Calculated properties

compound & case & theory & remark & result \\
\hline
amorphous Al2O3 with 7.2 OH per nm² & reaction O-H* + Mo(NtBu)2(NMe2)2 → O-Mo(NtBu)2(NMe2)* + HNMe2 (Mo(NtBu)2(NMe2)2 = bis(tert-butylimido)bis(dimethylamido)molybdenum) at a full inhibitor layer of acetylacetone (enol) (bound by Hacac + OH* → C5H7O2* + H2O; 3.6 per nm²), 1.11 nm² cell, gas at 10 Pa & transition-state theory on optB88-vdW//r2SCAN+rVV10 & not checked against measurements; a surface atom is drawn up, over an unknown barrier; an unconfirmed saddle; one patch of a glass that a learned potential made; the slab has a lower form; with estimated vibrations & log10 of the reverse rate constant in s⁻¹ (250 °C) 9.4; log10 of the reaction probability per collision (250 °C) -13.3 \\
amorphous WO$_{3}$ with 4.1 OH/nm² (model of the native oxide on W) & reaction O-H* + Ru(EtCp)2 → O-Ru(EtCp)* + EtCpH (Ru(EtCp)2 = bis(ethylcyclopentadienyl)ruthenium) at a full inhibitor layer of acetic acid (bound by AcOH + OH* → C2H3O2* + H2O; 3.4 per nm²), less one molecule per cell,, 10 Pa gas pressure, 1.46 nm² cell & transition-state theory on r2SCAN+rVV10 & not checked against measurements; from a constrained structure, not a true saddle; one patch of a glass that a learned potential made; with estimated vibrations & log10 of the reverse rate constant in s⁻¹ (250 °C) 10.9; log10 of the reaction probability per collision (250 °C) -9.9 \\
bare W(110) & reaction C3H7Si* → C3H7* + Si* at a full inhibitor layer of trichloro(propyl)silane (bound by Si(nPr)Cl3 → SiC3H7* + 3 Cl*; 1.3 per nm²), 1.48 nm² cell & transition-state theory on rev-vdW-DF2//r2SCAN+rVV10 & r2SCAN+rVV10 missed its lab check on layers' densities and losses; the products may lie far above their lowest places & log10 of the reverse rate constant in s⁻¹ (250 °C) 11.3 \\
bare TiN(100) & reaction [C2H3O2]* + Hf(NMe2)4 → NMe2* + [C2H3O2]Hf(NMe2)3* (Hf(NMe2)4 = tetrakis(dimethylamido)hafnium) at a full inhibitor layer of acetic acid (bound by AcOH → C2H3O2* + ½ H2; 5.6 per nm²), less one molecule per cell,, 1.78 nm² cell, gas at 10 Pa & transition-state theory on r2SCAN+rVV10 & not checked against measurements; with estimated vibrations & log10 of the reverse rate constant in s⁻¹ (250 °C) 10.6 \\
bare C54-TiSi2(001) & reaction Si(nPr)(OMe)3 → C6H15O3Si* + H* (by C-H scission; Si(nPr)(OMe)3 = trimethoxy(propyl)silane), 1.57 nm² cell, gas at 10 Pa & transition-state theory on optB88-vdW//r2SCAN+rVV10 & r2SCAN+rVV10 missed its lab check on sticking probabilities; a lower, reacted state exists; the slab has a lower form; with estimated vibrations & log10 of the reverse rate constant in s⁻¹ (250 °C) 9.9; log10 of the reaction probability per collision (250 °C) -0.2 \\
amorphous Ta$_{2}$O$_{5}$ surface with an OH density of 4.7 nm⁻² & reaction O-H* + MoOF4 → O-MoOF3* + HF, 10 Pa gas pressure, 1.27 nm² cell & transition-state theory on r2SCAN+rVV10 & this method missed its lab check on sticking probabilities; a lower path may exist; a proton moves first, over the path's highest saddle; one patch of a glass that a learned potential made; the slab has a lower form; with estimated vibrations & log10 of the reverse rate constant in s⁻¹ (250 °C) 7.8; log10 of the reaction probability per collision (250 °C) 0.0 \\
NH$_{2}$/NH-terminated amorphous Si$_{3}$N$_{4}$ (4.3 NH$_{2}$/nm², 4.3 NH/nm²) & reaction NH2* + aniline → NHPh* + NH3, 10 Pa gas pressure, 1.16 nm² cell & transition-state theory on HSE06-D3(BJ)//r2SCAN+rVV10 & r2SCAN+rVV10 missed its lab check on sticking probabilities; its edge-sharing tetrahedra may be unusually reactive; one patch of a glass that a learned potential made; the slab has a lower form; with estimated vibrations & log10 of the reverse rate constant in s⁻¹ (250 °C) -3.8; log10 of the reaction probability per collision (250 °C) -14.3 \\
amorphous SiO2 with 4.1 OH per nm² & reaction O-H* + HfCp(NMe2)3 → O-Hf(C5H5)(NMe2)2* + HNMe2 (HfCp(NMe2)3 = (cyclopentadienyl)tris(dimethylamido)hafnium) at a full inhibitor layer of 1,3-dimethylimidazol-2-ylidene (bound by IMe + H* → C5H9N2*; 0.7 per nm²), 1.45 nm² cell, gas at 10 Pa & transition-state theory on ωB97M-V//r2SCAN+rVV10 & not checked against measurements; an unconfirmed saddle; one patch of a glass that a learned potential made; the slab has a lower form; with estimated vibrations & log10 of the reverse rate constant in s⁻¹ (250 °C) 3.6; log10 of the reaction probability per collision (250 °C) 0.0 \\